First-principles data

| formula | case | method | remark | stable charge q between the valence and conduction band edges of a-InGaZn$_{4}$O$_{7}$ [e] |
|---|---|---|---|---|
| O vacancy decorated with 2 H atoms near the amorphous HfO$_{2}$/amorphous InGaZn$_{4}$O$_{7}$ interface | 1.8 Å deep in a-HfO$_{2}$, measured from interface 1 | HISS | one site in one model; shallow levels aren't counted; the passivant doesn't stay bonded at the defect | 4 |
| V_O defect in the interface region of a-Al$_{2}$O$_{3}$ on a-InGaZn$_{4}$O$_{7}$ | 0.7 Å deep in a-Al$_{2}$O$_{3}$, measured from interface 1 | TASK | one site in one model; shallow levels aren't counted; includes a wider rearrangement of the stack; a lower structure may be missing | 2 |